Calculated properties

| Compound | Case | Theory | Remark | Hopping barrier to a neighbouring vacant Ru site [eV] |
|---|---|---|---|---|
| V substituting for Ru in amorphous Ru46W28N26 | avg. over sites | PBEsol on r²SCAN geometries | not checked against measurements; a learned potential made the glass; other atoms move most in some hops; some hops don't start from their lowest state; only 2 sites gave a value; sites were chosen for an easy hop of the host's atom | 0.35 |